Task: estimate the DD-RSH-CAM result for a Mn substitutional on Sc in ordered Sc0.125Al0.875N [Cm, #8] (an ordered alloy).
Answer: nearest-neighbour distance d_NN of Mn (neighbour: N), charge 0 1.91 Å, off-center displacement of Mn (charge state 0) 0.04 Å, nearest-neighbour distance d_NN of Mn (neighbour: N), charge -1 2.06 Å and off-center displacement of Mn (charge state -1) 0.06 Å